{"compound": "K2Na2US4", "space_group": "C2/m", "method": "r²SCAN+rVV10", "sizes of spin moments (with spin-orbit coupling, U) [μB]": 1.77}
{"compound": "Gd3ReO8", "space_group": "P2_1/c", "method": "r²SCAN", "sizes of spin moments (with spin-orbit coupling, Gd) [μB]": 6.82}